First-principles data

Task: estimate the HISS+SOC result for ordered In₀.₂Ga₀.₈As (100) (#119) (film thickness 4.1 Å).
Answer: electron affinity 3.48 eV

Q: What does MS0 give for AgAl₂CuSe₄ (100) (#121) (film thickness 14.0 Å)?
A: The electron affinity is 4.85 eV.